amorphous In-Ga-Zn oxide (In:Ga:Zn = 3:1:2), Zn atom (bonded to 4 O; 3.65 Å from the defect) at interstitial H (charge -1; as H on metal; nearest metals Zn at 1.6 Å, Zn at 1.8 Å, Zn at 3.0 Å, Zn at 3.6 Å and Ga at 3.7 Å) by r2SCAN meta-GGA (remark: not checked against measurements; a learned potential made the glass; usually not the lowest form at this charge; includes a lasting rearrangement of the glass; without the cell's charged background, about 0.2 eV higher per unit of positive charge; with the core hole its sign may differ) → ΔE_B(Zn 1s, initial state) with respect to the pristine-film Zn average -0.01 eV, initial-state Zn 1s core-level binding energy shift relative to the same atom in the defect-free structure 0.06 eV
silanol-terminated SiO2 (α-cristobalite, (101) face) with 4.9 single ≡Si–OH sites per nm², Mo atom (in a molecule with no bond to the surface; bonded to 4 N) of intact adsorbed Mo(NtBu)2(NMe2)2, surface coverage 0.61 nm⁻² by PBEsol ΔSCF on r2SCAN+rVV10 geometries (remark: not checked against measurements; less sure for a transition metal in a compound) → core-level Mo 3d5/2 binding-energy shift (relative to Mo bonded to 4 N in gaseous Mo(NtBu)2(NMe2)2) 0.85 eV
reaction Al(dmap)I* → Al(dmap)* + I* on Al/Cu-terminated η2-CuAl(001) (axes b < c < a), dmap: 1-dimethylamino-2-propoxide by harmonic transition-state theory on RPBE//rev-vdW-DF2 (remark: the saddle has no imaginary mode on a rigid slab; a lower minimum than the products' lies just after the saddle) → log10 of the reverse rate constant in s⁻¹ at 300 °C, per site at unit coverages 9.1
gas-phase addition WO2Cl2 + SiCl(CH3)3 → WO(Si(CH3)3(O))Cl3 by ωB97X-D3(BJ) → singlet TS entropy relative to isolated reactants (T = 298 K, p = 1 bar) -181.9 J/(mol K), zero-point vibrational energy contribution to the enthalpy of activation from separated reactants along the singlet path 3.4 kJ/mol
bare TiO2 anatase (101) surface, Mo atom (bonded to O and 4 Cl, and to O of the surface) of intact adsorbed MoOCl4, surface coverage 0.86 nm⁻² by r2SCAN+rVV10 (remark: partly dissociated, with a bond stretched by over 18%; at best metastable, as a reacted form is lower) → Mo–O bond length 1.66 Å, shortest Mo–Cl bond 2.28 Å, longest Mo–Cl bond length 2.86 Å, bond length between adsorbate Mo and surface O 1.90 Å, z coordinate relative to the highest non-hydrogen atom of the slab without adsorbate 2.0 Å
amorphous indium-gallium oxide (1:5 In:Ga), O atom (bonded to 3 Ga; 2.75 Å from the defect) at interstitial H (charge -1; as a hydroxyl; nearest metals Ga at 2.3 Å, Ga at 2.5 Å, Ga at 2.6 Å, Ga at 2.7 Å and Ga at 2.9 Å) by HSE06 on r2SCAN geometries (remark: such values missed their lab check; a learned potential made the glass; metals trap two of the electrons, and in HSE06 such forms are almost never as stable as charge +1; includes a lasting rearrangement of the glass) → oxygen-17 quadrupolar coupling C_Q 6.80 MHz
zinc oxide, sulfur–sodium defect pair (S_{O}–Na_{Zn}), charge 0, spin 1/2, about C3v symmetry, nucleus: Zn with 4 O at 1.96 to 1.98 Å, 4.58 Å from the atom with the most spin, mean of 6 alike by r2SCAN on HSE06 geometries (remark: this charge is never the stable one) → ⁶⁷Zn quadrupolar coupling constant C_Q 3.07 MHz, N↑ − N↓ in the atom's Voronoi cell 0.003 electrons
clean adatom-bearing Si(111)-2×2, band of the Si-B stretch of BH3 bonded to Si (one mode per cell) at the reacting site after the step B2H6(g) → BH3* + BH3(g) (at an adatom and the nearest rest atom (bare Si and bare Si)), A_cell = 1.5 nm² by DFT (PBEsol) (remark: the product may have lower forms) → bond length averaged over the stretching bonds 2.002 Å
reaction cyclo[CH2CH2CH2CHCH2CH2CHCH]* → cod* + H* on Al/Cu-terminated θ-CuAl2(101), cod: 1,5-cyclooctadiene by harmonic transition-state theory on rev-vdW-DF2 (remark: this method missed its lab check on barriers; the barrier may be too low, as DFT didn't follow the whole path) → lg(k_fwd/s⁻¹) at 200 °C 0.2, lg(k_fwd/s⁻¹) at 300 °C 2.5, lg(k_fwd/s⁻¹) at 400 °C 4.1, log10 of the reverse rate constant in s⁻¹ at 300 °C, per site at unit coverages 5.8
Ge(110)–H (one H per surface Ge) after uptake of 0.7 O per nm², A = 1.36 nm² per surface cell by r2SCAN+rVV10 (remark: this method missed its lab check on level shifts) → change in the vacuum level from the unmodified surface, with potentials aligned deep in the slab 0.16 eV
3C-SiC (F-43m) with O on 6.25% of the Si sites (3.0×10²¹ cm⁻³), periodic array of neutral dopants, at the undoped r2SCAN lattice, site symmetry mm2, no spin-orbit coupling by r2SCAN meta-GGA (remark: not checked against measurements) → cell volume times rms matrix element of the dopant potential between conduction states separated by 1.44 Å⁻¹ and lying 0.00 eV from the band edge 30 eV Å³
o-hafnium oxide (space group Pca2_1), tantalum–scandium defect pair (Ta_{Hf}–Sc_{Hf}), charge -1, spin 1/2, about C1 symmetry, nucleus: Ta with 7 O at 1.98 to 2.33 Å, part of the defect and with the most spin by DD-PBE0 on HSE06 geometries (remark: transition-metal guests' couplings missed their lab check; much of the isotropic part may be the PAW potential's error; the PAW potential made test molecules' isotropic parts too large; the electron may be partly the host's own; the orbital term is left out, and may be large; the isotropic part lacks core polarization) → isotropic hyperfine interaction parameter for tantalum-181 -538 MHz
gas-phase dissociation Co(CO)(NO)(thf)⁺ → Co(CO)(thf)⁺ + NO, thf: tetrahydrofuran by ωB97M-V//ωB97X-D3(BJ) (remark: not checked against measurements; the double hybrid and the other functionals disagree; spin-contaminated) → ΔE of dissociation at 0 K 0.84 eV
unpassivated In0.5Ga0.5As(110) surface, etch step *InCl2 + Cl2(g) → *InCl2-Cl + Cl (on 1 As and 1 In), where Cl is shared with In (Cl2 splitting its Cl-Cl bond; once the site has reacted with 2 Cl2), A = 1.46 nm² per surface cell by rev-vdW-DF2//r2SCAN+rVV10 (remark: not checked against measurements; the alloy is an ordered stand-in) → E(lowest product found) − E(separated reactants) for the same dissociation (product bonding may differ from the equation) -2.51 eV
InGaZnO4 in the amorphous phase, In atom (bonded to 6 O; to 5 O without the defect; 3.49 Å from the defect) at an O vacancy with one H 2.7 Å away (charge -1; as H on metal; the missing O was bonded to 1 In and 2 Zn; the metals nearest to the vacant site are Zn at 1.2 Å, Zn at 1.8 Å, In at 2.3 Å, Ga at 2.9 Å and Ga at 2.9 Å) by r2SCAN meta-GGA (remark: not checked against measurements; a learned potential made the glass; metals trap two of the electrons, and in HSE06 such forms are almost never as stable as charge +1; without the cell's charged background, about 0.2 eV higher per unit of positive charge; with the core hole its sign may differ) → ΔE_B(In 1s, initial state) with respect to the pristine-film In average 0.05 eV, initial-state In 1s core-level binding energy shift relative to the same atom in the defect-free structure -0.02 eV
amorphous Ga-Zn oxide (Ga:Zn = 1:1), O atom (neighbours Ga at 1.80 Å (which has 4 O), Ga at 1.87 Å (5 O), Ga at 1.88 Å (5 O)), defect-free, quenched sample 2, 1 eV broadening, energy scale calibrated to ZnO's measured peak by r2SCAN with a full core hole (remark: such values missed their lab check; a learned potential made the glass) → E_onset (O K-edge, σ = 0.25 Mb) 533.04 eV, normalized first moment of the O K-edge XAS spectrum over 528–548 eV 539.45 eV, E_peak (O K-edge XAS, peak 1 of 3) 534.7 eV, O K-edge XAS peak position (peak 2 of 3) 539.4 eV, energy position of peak 3 of 3 in the O K-edge absorption spectrum 542.2 eV
amorphous Si2N2O terminated with 1.7 NH2, 3.4 OH and 3.4 NH groups per nm², etch step (*N)(*O)2Si(NH2) + HF(g) + HF(g) → (*O)2SiF(NH2) + *NH + HF(g) (HF breaking the Si-N back bond, with a second HF as the proton's relay), at the silicon atom that originally has 1.63 and 1.64 Å Si-O bonds and 1.71 and 1.72 Å Si-N bonds, losing the 1.72 Å bond, 1.18 nm² per cell by r2SCAN+rVV10 (remark: one patch of a glass that a learned potential made; one site of one small amorphous model; the surface is metastable, as it has a lower form) → ΔZPE for co-adsorption of both molecules prior to reaction 0.16 eV
adsorbate-free β-phase Ga2O3(010), ordered monolayer of the thiol C18H38S (R-SH → RS* + H*, R = octadecyl, H* on a surface anion), 2.91 × 10¹⁴ molecules/cm², 2 per cell by optB88-vdW on rev-vdW-DF2 geometries (remark: not checked against measurements; the uncoated surface has a lower, rebuilt form) → per-molecule reaction energy ΔE_r (from the uncoated surface and gaseous reactant, ΔE_r < 0 favorable) -4.38 eV
gaseous C5Me5, name: pentamethylcyclopentadienyl radical by G0W0@ωB97X-D3(BJ)//ωB97X-D3(BJ) (remark: not checked against measurements) → E_B of occupied level 7 (numbered from the HOMO, degenerate levels grouped) 13.3 eV, E_B of occupied level 8 (numbered from the HOMO, degenerate levels grouped) 13.8 eV, E_B of occupied level 9 (numbered from the HOMO, degenerate levels grouped) 14.1 eV, E_B of occupied level 10 (numbered from the HOMO, degenerate levels grouped) 14.5 eV, E_B of occupied level 11 (numbered from the HOMO, degenerate levels grouped) 14.6 eV, E_B of occupied level 12 (numbered from the HOMO, degenerate levels grouped) 14.9 eV
polar orthorhombic (Pca21) ZrO2 with N on 1.56% of the anion sites and H on 1.56% of the anion sites, stress-free, Zr32O62NH cell by DFT-LDA → ε_r^S (static, mean) 24.5, static dielectric constant along the long a axis at fixed strain 21.4, clamped static relative permittivity along b 26.1, static dielectric tensor component ε_33 at fixed strain, with 3 along the polar axis c 25.9
monoclinic cobalt monogermanide by RPBE + Boltzmann transport (remark: the same calculation in r2SCAN missed its lab check) → phonon-limited electrical resistivity along the a axis at 295 K, ρ_xx 57.5 μΩ cm, phonon-limited resistivity at 295 K, yy component, along b 7.33 μΩ cm, phonon-limited resistivity at 295 K, zz component 43.1 μΩ cm, xz element of the intrinsic (phonon) resistivity tensor at 295 K 1.88 μΩ cm, ρ_ph,avg at 295 K (average over directions) 16.9 μΩ cm
the gas-phase reaction CH2CCHCHCHCCH → CHCCHCHCHCCH + H by PBE0-D3(BJ) → ΔH_rxn at 298 K 332.1 kJ/mol, entropy change on reaction at a temperature of 298 K and a pressure of 1 bar 114 J/(mol K)
hexagonal boron nitride (space group P6_3/mmc), layered hexagonal structure, uniaxial tension along [2-1-10], other stresses relaxed by r2SCAN+rVV10 (remark: not checked against measurements; approximate; only a few wavevectors were tested) → Cauchy stress at the first lattice instability (elastic type) 108.9 GPa, tensile engineering strain at first instability 22.8 %
W(100) + 1.3 F/nm² (adsorbed on the bare surface), A = 0.80 nm² per surface cell by r2SCAN+rVV10 (remark: r2SCAN+rVV10's magnetism here may be an artefact) → mean Bader charge of added F bonded to 1 W -0.69 e, average F–W bond length of added F bonded to 1 W 1.890 Å